Calculated properties

When Cs2MgU2Te6 (space group C2/m) is calculated with r2SCAN+rVV10, the formation energy from the elements is -1.1 eV atom⁻¹.